Simulation summary

## chd* → cyclo[CH2CHCHCHCHCH]* + H* on Mo(110) at a PF3 precoverage of 3.6 nm⁻², 1.12 nm² cell, chd: 1,3-cyclohexadiene
harmonic transition-state theory on RPBE//rev-vdW-DF2 results
remark: may be too fast, as any rise to the separated fragments isn't counted
log10 of the forward rate constant in s⁻¹ (200 °C): 9.6
log10 of the forward rate constant in s⁻¹ (300 °C): 10.3
log10 of the forward rate constant in s⁻¹ (400 °C): 10.8

## amorphous InGaZnO_x (In/Ga/Zn molar ratio 1/2/1), Zn atom (bonded to 4 O; 3.92 Å from the defect) at an O vacancy (charge 0; the missing O was bonded to 2 In and 1 Ga; nearest metals Zn at 1.5 Å, Ga at 1.8 Å, In at 2.2 Å, In at 2.4 Å and In at 3.7 Å)
r2SCAN meta-GGA results
remark: such values missed their lab check; a learned potential made the glass
quadrupole coupling C_Q of ⁶⁷Zn: 16.8 MHz
field-gradient asymmetry η: 0.48

## H-covered Si(001)-(2×1) with rebonded SB step edges, apart from the reacting sites, reaction Ge2H6(g) → Ge2H5* + H* (dissociative adsorption) at the two atoms of the upper terrace's last dimer (bare Si and bare Si), 4.73 nm² supercell
rev-vdW-DF2//r2SCAN+rVV10 results
remark: r2SCAN+rVV10 missed its lab check on barriers
activation barrier (from the adsorbed state): 0.18 eV
transition-state energy (relative to the separated reactants): -0.22 eV
reverse barrier: 2.17 eV
overall barrier (largest rise from any state to a later one): 0.18 eV

## OsAl [Pm-3m], iridium diffusion by exchange with a vacancy, replacing osmium, with an osmium-site vacancy as its partner
optB86b-vdW on r2SCAN geometries results
remark: not checked against measurements; an upper bound; activation energies built on it missed their lab check
migration barrier (in all three dimensions): 2.91 eV
top of the highest hop in which the guest moves (above the lowest guest-vacancy pair): 2.84 eV

## parallel bilayer of GaSe-type InS on SnSe2 sliding from AbC AbbA to AbC BccB stacking, stacking sequence read from the bottom up, capital letters denote anions, lattice-matched by strain
DFT-LDA results
remark: not checked against measurements
lattice constant: 3.788 Å
change in the electrostatic potential step (vacuum above minus below): -0.5 mV
switchable 2D polarization (half the magnitude of the change in the vertical dipole per area): 0.002 pC/m
sliding barrier (out of AbC AbbA stacking): 23.36 meV per unit cell
sliding barrier per area (out of AbC AbbA stacking): 1.881 meV/Å²
sliding barrier (out of AbC BccB stacking): 17.58 meV per unit cell

## non-crystalline In-Ga oxide of metal composition In:Ga = 1:1, O atom (bonded to 1 In and 2 Ga; 2.82 Å from the defect) at an O vacancy with one H 2.1 Å away (charge -1; as H on metal; the missing O was bonded to 3 Ga; the metals nearest to the vacant site are Ga at 1.7 Å, In at 1.7 Å, Ga at 2.7 Å, Ga at 3.3 Å and Ga at 3.4 Å)
HSE06 on r2SCAN geometries results
remark: such values missed their lab check; a learned potential made the glass; metals trap two of the electrons, and in HSE06 such forms are almost never as stable as charge +1; includes a lasting rearrangement of the glass
quadrupole coupling C_Q of ¹⁷O: 5.84 MHz

## bare Ta(110), Al atom (in CH3Al; bonded to C, and to 4 Ta of the surface) of the adsorbed product of the step AlMe2* → AlMe* + Me* (earlier: AlMe3 monomer dissociates at its bond to Me), coverage 0.81 per nm²
RPBE ΔSCF on r2SCAN+rVV10 geometries results
remark: not checked against measurements; the product may have lower forms
core-level Al 2p3/2 binding-energy shift (relative to Al bonded to 3 C in gaseous AlMe3, after adding the adsorbate-free surface's work function): -2.60 eV

## *(CH3)3CNH2 → *CH3C(CH2)(CH3)NH2 + *H on CO*-precovered Ru(0001), 7.9 CO* nm⁻², supercell area of 1.02 nm²
optB88-vdW//rev-vdW-DF2 results
remark: the same calculation in rev-vdW-DF2 missed its lab check on clean surfaces' barriers
activation barrier from the adsorbed reactant: 0.78 eV
energy of the transition state less that on the clean surface, both relative to the gas: -0.30 eV

## zinc-blende GaP [F-43m], zirconium replacing gallium, charge +1, atom: Ga with 4 P at 2.35 to 2.38 Å, 3.9 Å from the defect
r2SCAN ΔSCF results
remark: such values missed their lab check, which had only other elements; one k-point can split like atoms by about 0.3 eV
core-level Ga 2p binding-energy shift (relative to the perfect crystal): 0.33 eV
initial-state part of the Ga 2p shift (relative to the perfect crystal): 0.35 eV
final-state (screening) part of the Ga 2p shift (relative to the perfect crystal): -0.02 eV

## non-crystalline In-Ga oxide of metal composition In:Ga = 2:1, O atom (bonded to 2 In and 1 Ga at 1.79 to 2.13 Å), no defects, quench #3
LAK on r2SCAN geometries results
remark: such values missed their lab check; a learned potential made the glass
quadrupole coupling C_Q of ¹⁷O: 4.73 MHz

## baddeleyite-type HfO2, carbon replacing oxygen adjacent to lanthanum replacing hafnium, 3-fold Hf-coordinated O site, mean distance 2.08 Å, total magnetic moment 1 μB for q = +2 and 2 μB for q = +1, metastable configuration for q = +1
DD-r2SCAN results
remark: it has rearranged away from the named sites; one charge is never the lowest (negative U); such values missed their lab check
relaxation energy (charge +2, from the geometry of charge +1): 1.10 eV
Huang Rhys factor (charge +2, from the geometry of charge +1): 32
effective phonon energy (charge +2, along the +2/+1 configuration coordinate): 29 meV
relaxation energy (charge +1, from the geometry of charge +2): 1.09 eV
Huang Rhys factor (charge +1, from the geometry of charge +2): 31
effective phonon energy (charge +1, along the +2/+1 configuration coordinate): 29 meV

## cluster of 2 cobalt atoms on the (101) face of α-cristobalite SiO2 bearing 4.9 silicon-hydrogen bonds per square nanometer, minimum-energy configuration found, non-reacted with the surface
rev-vdW-DF2 results
remark: the same calculation in r2SCAN+rVV10 missed its lab check; rests on an intact structure that is metastable against reacting with the surface; a cluster reacted with the surface in this method; the flat form may be barely stable, or a saddle
binding energy per atom against isolated adatoms (positive if bound): 1.55 eV
energy to detach one atom as an isolated adatom: 3.10 eV
energy per atom relative to the bulk metal: 3.42 eV
binding energy per atom against free atoms (positive if bound): 1.75 eV

## non-crystalline In-Ga oxide of metal composition In:Ga = 1:2, Ga atom (neighbours O at 1.82, 1.86, 1.88 and 1.89 Å; nearest metal Ga at 3.04 Å; 2.93 Å from the defect) at an O vacancy with one H 3.7 Å away (charge 0; as H on metal; the missing O was bonded to 3 Ga; the metals nearest to the vacant site are Ga at 1.7 Å, In at 2.2 Å, In at 2.3 Å, In at 3.0 Å and Ga at 3.4 Å)
LAK on r2SCAN geometries results
remark: a learned potential made the glass; this form is never the stable one in HSE06
net s spin on the atom (in its PAW sphere): 0.005 electrons
net p spin on the atom (in its PAW sphere): 0.005 electrons
net d spin on the atom (in its PAW sphere): 0.001 electrons

## MeOH adsorbed on fluorinated bixbyite In2O3(111), with 10.1 F per nm², molecularly adsorbed at 0.56 per nm²
r2SCAN+rVV10 results
remark: not checked against measurements; one of several forms of this termination
adsorption energy (negative if bound): -1.39 eV

## ZnSe (F-43m) with Br on 6.25% of the Se sites (1.4×10²¹ cm⁻³), periodic array of neutral dopants, at the undoped r2SCAN lattice, no spin-orbit coupling
TASK on r2SCAN geometries results
remark: not checked against measurements
Fermi level above the conduction band edge (undoped host with as many electrons in rigid bands): 1.207 eV
density of states at the Fermi level (undoped host with as many electrons in rigid bands): 6.3e+21 per eV per cm³

## the reaction CHCHCCH(O)CH2CH2CC* + O* → CHCHCCH(O)CH2CHCC* + OH* on Rh(100)
harmonic transition-state theory on optB88-vdW//rev-vdW-DF2 results
remark: the same calculation in rev-vdW-DF2 missed its lab check on barriers
log10 of the forward rate constant in s⁻¹ (200 °C, per site at unit coverages): 0.7
log10 of the forward rate constant in s⁻¹ (300 °C, per site at unit coverages): 2.8
log10 of the forward rate constant in s⁻¹ (400 °C, per site at unit coverages): 4.3
log10 of the backward rate constant in s⁻¹ (300 °C, per site at unit coverages): 7.7